DFT results

Crystal, System, Theory, Remark, Result
otherwise H-covered diamond(001)-2×1, "reaction C2H4(g) → C2H4* (addition to dangling bonds; one C atom bonds to the bare site) at a bare C atom, next to an H-covered C atom, in-plane cell area 1.01 nm²", r²SCAN+rVV10, -, "R(C-C) in the transition-state geometry, new bond 2.39 Å; lower bound on ν_imag at the transition state 192 1/cm"
otherwise H-saturated 4H-SiC(000-1), "reaction C2H4(g) → C2H4* (addition to dangling bonds; one C atom bonds to each site) at two neighbouring top atoms (bare C and bare C), in-plane supercell area 0.98 nm²", r²SCAN+rVV10, its electronic state is in doubt, "C-C distance at the transition state (a bond that the reaction forms, shorter of two) 2.68 Å; C-C distance at the transition state (a bond that the reaction forms, longer of two) 2.69 Å; lower bound on ν_imag at the transition state 105 1/cm"
bare Ru(0001), "reaction C2F3O2* → CF3* + CO2 at a full inhibitor layer of CF3COOH (bound by CF3COOH → C2O2F3* + ½ H2; 6.3 per nm²), 1.57 nm² cell", r²SCAN+rVV10, other bonds change too, "C-C distance at the transition state, for a bond that the reaction breaks 1.99 Å; shorter of the two scissile oxygen–ruthenium bond distances at the transition state 2.03 Å; oxygen–ruthenium distance in the transition state for the longer of the two such bonds broken in the reaction 2.92 Å; lower bound on ν_imag of the transition state 265 1/cm"